First-principles data

r2SCAN meta-GGA predicts that Pd3InSb2 in Cmcm has a field gradient Vzz (In) of -6.02 ×10²¹ V/m², a field gradient's asymmetry (In) of 0.21, a quadrupole coupling size (In) of 112 MHz, a highest NQR line (In) of 18.7 MHz, a field gradient Vzz (Sb) of 2.24 ×10²¹ V/m² and a field gradient's asymmetry (Sb) of 0.73.
r²SCAN+rVV10 predicts that Os2Tl5Br12 in P-1 has a magnetisation of 0.015 T and a spin polarisation at Fermi level of -38 %.
r2SCAN meta-GGA gives Ba6Ag2As in P21/c a nearest neighbours (Ba–As) of 3.18 Å and a nearest neighbours (Ba–Ag) of 3.42 Å.
r²SCAN+rVV10 shifted to the HSE06 gap gives N2H8InF5 in C2/c a refractive index at 589 nm (along b) of 1.43, a refractive index at 589 nm (at 12° from a) of 1.44 and a refractive index at 589 nm (at 17° from c) of 1.45.